Ba$_2$InO$_3$Br [P4/nmm, no. 129] | r²SCAN | phonon contribution to the Helmholtz free energy (T = 50 K) 37 meV atom⁻¹ | phonon contribution to the Helmholtz free energy (T = 100 K) 33 meV atom⁻¹ | phonon contribution to the Helmholtz free energy (T = 200 K) 14 meV atom⁻¹ | phonon contribution to the Helmholtz free energy (T = 298 K) -16 meV atom⁻¹ | phonon contribution to the Helmholtz free energy (T = 600 K) -147 meV atom⁻¹ | phonon contribution to the Helmholtz free energy (T = 1000 K) -379 meV atom⁻¹